DFT (r2SCAN) predicts that Mn<sub>3</sub>Pd<sub>6</sub>Bi (C2/m) has a volume of 15.9 Å³/atom.

DD-r2SCANH with spin-orbit coupling gives Ta<sub>3</sub>O<sub>7</sub>Br (Cmcm) a calculated band gap of 3.45 eV.

G0W0@r2SCAN, before the exciton gives Li<sub>2</sub>Mg<sub>5</sub>In<sub>2</sub>O<sub>9</sub> (Cm) a calculated band gap by G0W0, before the exciton of 5.65 eV.

DFT (r2SCAN) predicts that YSc<sub>2</sub>Si<sub>2</sub> (I4/mmm) has a bulk modulus of 84 GPa.

DFT (PBEsol) gives C14 Nb<sub>2</sub>Ni<sub>3</sub>Si a density of 8.51 g/cm³, an energy above competing phases of 34 meV/atom and a states at Fermi level of 1.59 per eV per atom.

DFT (r2SCAN) gives inverse Heusler Fe<sub>2</sub>NiSi a density of 7.41 g/cm³, an energy above competing phases of 13 meV/atom, a cohesive energy of 4.97 eV/atom and a states at Fermi level of 0.43 per eV per atom.

r2SCAN+U gives CeCoO4 (I41/a) a largest atomic moment of 3.01 μB, a magnetisation of 0.00 T and a lead of parallel spins over the best other order of -17 meV per magnetic atom.

DFT (r2SCAN) predicts that SrTi<sub>3</sub>O<sub>7</sub> (Cm) has a bulk modulus of 153 GPa.

DFT (r2SCAN) gives Ni<sub>5</sub>Zn<sub>3</sub>In<sub>2</sub> (C2/m) (remark: the magnetic order is undecided) a net magnetic moment of 0.07 μB/atom.

DFT (r2SCAN) predicts that Zn2AlVN4 (I-4) has a shear modulus of 83.7 GPa and a Young's modulus of 218 GPa.

hybrid DFT (HSE06) gives Li<sub>4</sub>Mg<sub>3</sub>Zn<sub>9</sub>In<sub>4</sub>S<sub>20</sub> (P1) a calculated least direct gap of 3.10 eV and a calculated band gap with spin-orbit coupling of 3.08 eV.

DFT (r2SCAN) predicts that Ag<sub>12</sub>Cu<sub>4</sub>TeBr<sub>15</sub> (I-43m) has a net magnetic moment of 0.03 μB/atom.

DFT (r2SCAN) predicts that Ca6Au5 (Immm) has a density of 7.25 g/cm³, an energy above competing phases of 52 meV/atom, a cohesive energy of 3.45 eV/atom and a states at Fermi level of 0.73 per eV per atom.

hybrid DFT (HSE06) gives EuZnIn12Se7S7 (P3) a calculated band gap of 1.12 eV.

r2SCAN+rVV10 predicts that the (102) face of Mg<sub>4</sub>Te<sub>3</sub>Se (I-42m) has an ionization energy of 6.08 eV.

DFT (r2SCAN) predicts that FLa2LuMgO9Si2 (#1) has a bulk modulus of 98 GPa.

r2SCAN+U predicts that Ca<sub>3</sub>MoO<sub>6</sub> (R-3c) has a net magnetic moment of 0.00 μB/atom.

DFT (r2SCAN) gives Sc2Ta7O2 (I4/mmm) a formation energy of -1.07 eV/atom.

DFT (r2SCAN) predicts that Zr<sub>6</sub>O<sub>2</sub>N<sub>5</sub> (R-3m) has a density of 6.85 g/cm³, an energy above competing phases of 94 meV/atom, a cohesive energy of 7.18 eV/atom and a states at Fermi level of 0.32 per eV per atom.

r2SCAN+rVV10 gives Nb3S4 (P63/m) a shear modulus of 55 GPa and a Young's modulus of 139 GPa.

r2SCAN+rVV10 predicts that hydrogen at an interstitial site (H<sub>i</sub>) in LiB<sub>32</sub>P<sub>32</sub> (P-43m) has a binding energy of one added H atom of -1.61 eV, a volume that one added H atom takes up of 7.5 Å³ and a change of the cell's net moment with one H atom added of 0.00 μB.

DFT (r2SCAN) predicts that LiBeSnPN<sub>4</sub> (I-4) has a net magnetic moment of 0.00 μB/atom.

DFT (r2SCAN) gives a neutral missing aluminum atom (VAl) in Mg<sub>8</sub>Al<sub>16</sub>O<sub>31</sub> (R3m) (aluminum chemical potential at its upper limit) a formation energy of 4.32 eV.

r2SCAN+rVV10 predicts that chalcopyrite BeSiAs<sub>2</sub> has a density of 4.13 g/cm³, an energy above competing phases of -118 meV/atom and a cohesive energy of 4.00 eV/atom.

DFT (r2SCAN) gives the (001) surface of CuNbO3 (C2/m) (on: cation) (remark: with the H2O split) an adsorption energy of H2O on a metal or metalloid ion of -1.35 eV and an adsorption energy of CO on a metal or metalloid ion less that of H2O of -0.15 eV.

DFT (r2SCAN) predicts that Zn<sub>2</sub>Ta<sub>2</sub>Mo<sub>3</sub>N<sub>8</sub> (Cmcm) has a density of 9.53 g/cm³ and a cohesive energy of 5.67 eV/atom.

DFT (r2SCAN) predicts that Ca<sub>6</sub>In<sub>2</sub>O (Fm-3m) has a density of 3.28 g/cm³, an energy above competing phases of 46 meV/atom, a cohesive energy of 3.24 eV/atom and a states at Fermi level of 0.50 per eV per atom.

DFT (r2SCAN) predicts that the (010) face of Be<sub>2</sub>SnSiN<sub>4</sub> (Pc) has an ionization energy of 5.03 eV.

DFT (r2SCAN) predicts that KSrTiTaN4 (P4/nmm) has a net magnetic moment of 0.00 μB/atom.

DFT (r2SCAN) gives the (210) face of Mn<sub>2</sub>AlO<sub>6</sub> (P4<sub>2</sub>/mnm) a surface energy of 1.10 J/m2.

DFT (r2SCAN) gives LiGaO<sub>2</sub> (Fd-3m) a shear modulus of 96 GPa and a Young's modulus of 238 GPa.

DFT (r2SCAN) gives LaMgGe (P4/nmm) a bulk modulus of 60 GPa.